| Compound | Symmetry | Case | Theory | Remark | Result |
|---|---|---|---|---|---|
| ordered ZrS1.5Te0.5 | P3m1, no. 156 | -1% (0001) biaxial strain | rVV10 | - | density of states within about 0.2 eV of the Fermi level 0.271 states/eV per atom; energy relative to the unstrained cell 1.763 meV/atom; mean in-plane stress, positive in tension -1.177 GPa |
| BaYCuS3 | Cmcm | +1.12% shear strain between [001] and [010] | DFT-PBEsol | doubtful | static dielectric constant 15.0 |
| Zn3HgSe4 | Amm2 | - | hybrid DFT (HSE06) | - | calculated band gap 1.55 eV |
| VPt3 | Pm-3m | +2% uniaxial strain along [111] | MEAM (force field) | - | energy relative to the unstrained cell 4.692 meV/atom; uniaxial stress, positive in tension 5.238 GPa |
| gadolinium pyrosilicate (Gd2Si2O7) | C2/m, no. 12 | +1.5% (100) biaxial strain | hybrid DFT (HSE06) | - | net magnetic moment 1.27 μB/atom |
| intermetallic SrLiCu2 | R-3m, no. 166 | - | sX-LDA | - | calculated band gap 0.00 eV |
| sodium silver zirconium sulfide (NaAg3ZrS4) | P-43m, no. 215 | - | DFT-PBEsol | - | static dielectric constant 7.2 |
| strontium gold arsenide (Sr2AuAs) | R3m, no. 160 | - | DFT-PBEsol | doubtful: the gap is so narrow that the bands may be inverted | hole mass (harmonic mean over directions) 1.294 m_e |